DFT results

According to DFT (r2SCAN), HfZr2Ni2Pd2P4 [Pm] has an imaginary part of the interband dielectric function at 0.5 eV of 19, an imaginary part of the interband dielectric function at 0.75 eV of 22, an imaginary part of the interband dielectric function at 1 eV of 30, an imaginary part of the interband dielectric function at 1.25 eV of 26, an imaginary part of the interband dielectric function at 1.5 eV of 22 and an imaginary part of the interband dielectric function at 2 eV of 22. At the DFT (r2SCAN) level, LaRuPtGa2 [P4/nmm] shows an imaginary part of the interband dielectric function at 0.5 eV of 45, an imaginary part of the interband dielectric function at 0.75 eV of 37, an imaginary part of the interband dielectric function at 1 eV of 38, an imaginary part of the interband dielectric function at 1.25 eV of 35, an imaginary part of the interband dielectric function at 1.5 eV of 33 and an imaginary part of the interband dielectric function at 2 eV of 20.